According to LDA, a (010) slab of InGaBP3 in No. 8 (5.5-Å-thick slab) has an electron affinity χ of 5.10 eV. According to HSE06, a (100) slab of InGa5N6 in No. 5 (14.6-Å-thick slab) has an electron affinity χ of 4.04 eV. At the HSE06 level, a (010) thin film of ordered Ga0.5Al0.5N (roughly 8 Å in thickness, outermost Ga sites occupied by B) shows an electron affinity χ of 3.48 eV. According to HISS, the (001) surface of CsLiI2 in P4/nmm (10.5 Å film) has an electron affinity χ of 1.34 eV. According to PBEsol, a (100) slab of BaSrPtO3 in No. 12 (12.9-Å-thick slab) has an electron affinity χ of 1.58 eV. At the HSE06 level, the (100) surface of Rb2VCl3F in Immm (8.4 Å film) (remark: not the ground state) shows an electron affinity χ of 1.22 eV. At the HISS level, a (100) slab of Cs2AuMnBr6 in No. 139 (11.6-Å-thick slab) shows an electron affinity χ of 5.63 eV. According to HISS, the (010) surface of YScO4 in Cm (3.5 Å film) has an electron affinity χ of 1.53 eV. According to TASK, a (100) slab of AlB5N6 in No. 5 (7.9-Å-thick slab) has an electron affinity χ of 3.67 eV. At the r²SCAN+rVV10 level, a 2D sheet of HfSeH2 in No. 166 (3-layer slab) shows an electron affinity χ of 4.78 eV. According to r2SCAN, a neutral Sn-site vacancy (VSn) (site 1 of 4) in a sheet of ordered Mg0.5Zn0.5Sn2O3 (supercell of 36 atoms) (remark: doubtful) has an electron affinity χ of 4.37 eV. In the lab, ZnSe (F-43m) shows an electron affinity of 4.09 eV (approximate value). According to LDA, a (001) slab of ZnSe in No. 136 (12.0-Å-thick slab) has an electron affinity χ of 3.89 eV. According to PBEsol, a (11-20) slab of KLaS2 in No. 166 (4.2-Å-thick slab) has an electron affinity χ of 1.79 eV. At the r2SCAN level, a (010) slab of LaAuS2 in No. 12 (9.2-Å-thick slab) shows an electron affinity χ of 3.42 eV. According to r2SCAN, the (001) surface of scheelite-type CaMoO4 in I41/a (8.5 Å film) has an electron affinity χ of 3.99 eV. At the r²SCAN+D3(BJ) level, a 2D sheet of VOBr2 in No. 71 (2-layer slab) shows an electron affinity χ of 6.42 eV.